{"compound": "monoclinic C5H12CdCl3N", "space_group": "Cc, No. 9", "method": "r²SCAN+rVV10 and r²SCAN", "energy harvesting figure of merit in the optimum orientation [GPa]": 0.24}